Calculated properties

Crystal	Space group	System	Functional	Mean of the two principal surface stresses (tension positive) [N/m]
Ge2 Mn1 Ru1 Y1	I-4m2, no. 119	(001) slab, terminated by a half-occupied layer of Y over Ge	DFT (r2SCAN)	0.5
Al8 W3	C2/m, no. 12	(113) slab, terminated by W over WAl8	DFT (r2SCAN)	2.3
Ca1 Pt1 Si1	P213, no. 198	(100) slab, terminated by Pt over Ca	DFT (r2SCAN)	-0.3
C1 S2 Sc3	Immm, no. 71	(010) slab, terminated by C1 S2 Sc3 over C1 S2 Sc3	DFT (r2SCAN)	2.2
C2H6KN4O4P	Fdd2, no. 43	(010) slab, terminated by H (out of NH) over NH (out of NH2), CO, O, H (out of NH2), NH, KP, N (out of NH) and NH2	r2SCAN+rVV10	-0.2
B2 C1 Rh2 Tb1	I4/mmm, no. 139	(112) slab, terminated by B over TbRh2C	DFT (r2SCAN)	1.3
β-SnF2	P212121	(001) surface, ending in F over Sn	DFT (r2SCAN)	0.0
Mg1 Te3 Zn2	Cc, no. 9	(010) slab, terminated by MgZnTe2 over ZnTe	r2SCAN+rVV10	0.3
Hf4FeCo	I422	(110) surface, ending in half a plane of Hf over Hf	DFT (r2SCAN)	2.0
As4 Cu2 Sr3 Zn2	P-3m1, no. 164	(10-10) slab, terminated by a half-occupied layer of Sr over CuZnAs2	DFT (r2SCAN)	-0.2
C6H12N2NiO6	P21, no. 4	(001) slab, terminated by H over OH2 (out of CONH3), C (out of CH), COH, H (out of CH), CNH (out of CONH3) and O	r2SCAN+U+rVV10	0.1
In1 Pb8 Rb5	R-3m, no. 166	(01-12) slab, terminated by Rb (out of RbPb) over Pb (out of RbPb) and Rb	DFT (r2SCAN)	0.2
Pt3 S8 Ta2	Pbam, no. 55	(010) slab, terminated by S over Pt and S	DFT (r2SCAN)	0.1
Ge1 La1 Pd1 Sn1	Cmcm, no. 63	(131) slab, terminated by Pd over LaSn	DFT (r2SCAN)	1.3
B11 TiCu	-	(100) slab, terminated by TiCu over TiCu	DFT (r2SCAN)	2.2
Mg9 Si5	P63/m, no. 176	(10-10) slab, terminated by 2 Mg over Mg3Si3	DFT (r2SCAN)	0.3
Sr2Pt3In4	P-62m	(10-10) surface, ending in PtIn over Sr	DFT (r2SCAN)	0.7
Sn3 Sr5	I4/mcm, no. 140	(001) slab, terminated by a half-occupied layer of Sn over 2 Sr	DFT (r2SCAN)	-0.7
Al2 Ge2 Sr3	Immm, no. 71	(001) slab, terminated by Sr over Ge	DFT (r2SCAN)	0.9
EuAu3(CN)6·3H2O	P63/mcm, no. 193	(10-10) slab, terminated by a half-occupied layer of Au over 2 H	r2SCAN+rVV10	0.0
B33 ZrAl	-	(001) slab, terminated by ZrAl over ZrAl	DFT (r2SCAN)	2.0
α-zinc pyrovanadate	-	(001) slab, terminated by Zn over O	DFT (r2SCAN)	-1.4
Ti3AlC4	Pm-3m	(110) surface, ending in half a plane of Ti2C2 over TiAlC2	DFT (r2SCAN)	1.3
C1 Ca3 Ir2	C2/c, no. 15	(131) slab, terminated by Ca3IrC over Ir	DFT (r2SCAN)	0.9